DFT results

| Crystal | Space group | Case | Method | Remark | Result |
|---|---|---|---|---|---|
| MoMn | R-3m, #166 | - | PBEsol | not the ground state | volume 13.2 Å³ per atom |
| Y3InGa3AlN8 | Pm | - | HSE06@PBE | - | computed smallest direct gap 2.603 eV |
| BiNiO$_{3}$ | R3c, #161 | under biaxial strain of +0.8% in the (0001) plane | PBEsol | - | density of states within about 0.2 eV of the Fermi level 0.492 states/eV per atom; energy relative to the unstrained cell 1.191 meV/atom; mean in-plane stress, positive in tension 2.292 GPa |
| KAlSiO$_{4}$ | P31c, #159 | - | LDA | - | hole mass (harmonic mean over directions) 1.862 m_e |
| Na$_{2}$Tl$_{3}$MnF$_{9}$ | Pmc2$_{1}$, #26 | - | PBE+U | - | lattice constant a 7.567 Å; lattice constant b 11.05 Å; lattice constant c 6.234 Å |
| Ag$_{2}$InTaO$_{5}$ | P4mm, #99 | - | PBE | - | density of states within about 0.2 eV of the Fermi level 0.056 states/eV per atom |
| Pt3Fe2Ni | Pmm2 | on the lattice of Mn3Fe2Ni | PBE | - | computed band gap 0.00 eV |
| Nb$_{2}$Se$_{3}$Te | - | 2D form, in-plane strain: +3%, biaxial | CHGNet 0.3.0 (machine-learned potential) | - | energy relative to the unstrained cell 12.82 meV/atom; mean in-plane stress, positive in tension 1.831 N/m |
| MgAgCu | Imma, #74 | - | PBEsol | - | volume 16.3 Å³ per atom |
| Ga3AlP3As | R3m | -4.5% biaxial strain in the (11-20) plane, other dimensions held | PET-OMat-S+D3(BJ) (machine-learned potential) | - | energy relative to the unstrained cell 55.82 meV/atom; mean in-plane stress, positive in tension -10.39 GPa |
| Cd3SSe2 | Cm | -1.5% uniaxial strain along [001] | MACE-MPA-0 (machine-learned potential) | - | volume 28.7 Å³ per atom |
| SiGe7 | Pmm2 | -0.5% biaxial strain in the (001) plane | PBE | - | volume 23.3 Å³ per atom |